Computed values

| Formula | Space group | System | Method | Work of adhesion to Zn(0001) by a learned potential, on a structure that it relaxed and DFT didn't [J/m²] | Wetting ratio with Zn(0001) by a learned potential, on a structure that it relaxed and DFT didn't |
|---|---|---|---|---|---|
| cubic TiV₃C₄ | Pm3̄m | partner: Zn(0001) | a learned potential, on a structure that it relaxed and DFT didn't | 1.34 | 1.117 |
| hexagonal Ti₆AlSn | P6̄m2 | partner: Zn(0001), face: (0 0 1) | a learned potential, on a structure that it relaxed and DFT didn't | 2.53 | 2.102 |